First-principles data

InNb2 (Cmcm) by rMS-RPBEl -> calculated band gap Eg 0.00 eV
Al4Pt6CaSr (P6/mmm), on the lattice of SrCaPt6Ga4 by WC -> calculated band gap Eg 0.00 eV